Simulation summary

Within PBEsol on HSE06 geometries, Au on Si's site next to interstitial H in diamond cubic Si in Fd-3m (charge -1, spin 1/2, about C1 symmetry, nucleus: Si with 4 Si at 2.36 to 2.37 Å, 5.95 Å from the atom with the most spin) (remark: the isotropic part lacks core polarization) is found to have a ²⁹Si isotropic hf coupling (Axx + Ayy + Azz)/3 of -14.4 MHz and an anisotropic ²⁹Si hyperfine constant b (A∥ = a + 2b) of -3.62 MHz. The reaction [S]* + HfCp2Cl2 → Cl* + [S]Hf(C5H5)2Cl* (HfCp2Cl2 = dichlorobis(cyclopentadienyl)hafnium) at a full inhibitor layer of butanethiol (bound by BuSH → C4H9* + S* + ½ H2; 2.7 per nm²) on clean (110) facet of W (A = 1.48 nm² per cell) was studied in r2SCAN+rVV10 (remark: not checked against measurements), where its ΔE, separated reactants → adsorbed products equals 0.29 eV. An In atom (bonded to 5 O; 2.87 Å from the defect) at interstitial H (charge +1; as a hydroxyl; nearest metals Zn at 2.5 Å, Zn at 2.6 Å, Ga at 2.7 Å, In at 2.7 Å and In at 2.9 Å) in amorphous In-Ga-Zn oxide (In:Ga:Zn = 2:2:1) was studied in LAK on r2SCAN geometries (remark: such values missed their lab check, which had only other elements; a learned potential made the glass), where its ¹¹⁵In NQCC (C_Q) equals 185 MHz. Within rev-vdW-DF2, the reaction cyclo[C(CH2CH3)CH2CH2CH2CHCH]* → cyclo[C(CH2CH3)CH2CH2CHCHCH]* + H* on Ru(0001) (remark: not checked against measurements) is found to have a ΔrE for separately adsorbed species of -0.28 eV.